{"compound": "HfFePd6", "space_group": "P4/mmm", "system": "on the lattice of HfTiPd6", "method": "PBEsol", "spin polarisation near the Fermi level [%]": -33.36, "largest spin moment on one atom [μB]": 3.414}
{"compound": "HfTi₂Cr₂N₅", "space_group": "R3̄m", "method": "BEEF-vdW", "remark": "not the ground state; doubtful", "spin polarisation near the Fermi level [%]": -15.18}
{"compound": "FeCo₄Pt", "space_group": "P6/mmm", "system": "strained +1.5% in shear between [0001] and [112̄0]", "method": "r2SCAN", "spin polarisation near the Fermi level [%]": -64.39, "largest spin moment on one atom [μB]": 3.064, "energy relative to the unstrained cell [meV/atom]": 0.094, "shear stress [GPa]": 0.156}
{"compound": "Gd₂Fe₂O₃Se₂", "space_group": "I4/mmm", "method": "PBEsol", "spin polarisation near the Fermi level [%]": -31.26, "largest spin moment on one atom [μB]": 6.773}